Computed values

With r2SCAN, we obtain for polar orthorhombic (Pca21) Hf0.5Zr0.5O2 with Be on 3.12% of the cation sites and compensating vacancies on 1.56% of the O sites ((111) film at 0% biaxial strain, one quasi-random Zr16Hf15BeO63 cell) (remark: not checked against measurements) a lattice constant a of 5.261 Å, a lattice constant b of 5.056 Å and a lattice constant c of 5.091 Å.